First-principles data

We ran PBE on the (111) surface of Co (space group Fm-3m) (6.1 Å film) and found that its avg. NN distance r_NN is 2.469 angstrom, its film thickness (nucleus to nucleus) is 4.010 angstrom and its shortest nearest-neighbor distance is 2.469 angstrom.
We ran WC on TiNbSiGe (010) (space group #8) (5.4 Å film) and found that its electron work function is 4.30 eV.